Calculated properties

Q: What does TASK give for C_i near the SiO2/4H-SiC(11-20) interface (d = 0.7 Å into a-SiO2 (interface 2), coordination 1 C + 1 O for charge +2 and 1 O + 2 Si for charge -2) (remark: one site in one model; one charge is only metastable; includes a wider rearrangement of the stack; the same calculation in HSE06 missed its lab check)?
A: The ε(0/-1) − E_VBM, 4H-SiC is 3.18 eV.